First-principles data

m-HfO2, substitutional aluminum impurity at the hafnium site next to a substitutional lanthanum impurity at the hafnium site by PBE0 → association energy ((Al(Hf)–La(Hf))^2- formed from Al(Hf)^1- + La(Hf)^1-, positive means attraction) 0.42 eV
HfZrO4 (space group Pc), Al on Hf's site next to Y on Hf's site, an ordered alloy by r²SCAN (remark: the host may rearrange around Al_Hf–Y_Hf(0)) → association energy ((Al(Hf)–Y(Hf))^0 formed from Al(Hf)^0 + Y(Hf)^0, positive means attraction) 0.84 eV
wurtzite GaN (space group P63mc), C on Ga's site next to Cd on Ga's site by r²SCAN → association energy ((C(Ga)–Cd(Ga))^1+ formed from C(Ga)^1+ + Cd(Ga)^0, positive means attraction) 1.24 eV, association energy ((C(Ga)–Cd(Ga))^0 formed from C(Ga)^1+ + Cd(Ga)^1-, positive means attraction) 1.07 eV
alpha-quartz SiO2, substitutional carbon impurity at the silicon site next to a substitutional tin impurity at the silicon site by HSE06 (remark: the host may rearrange around C_Si–Sn_Si(-1)) → association energy ((C(Si)–Sn(Si))^1- formed from C(Si)^0 + Sn(Si)^1-, positive means attraction) 0.94 eV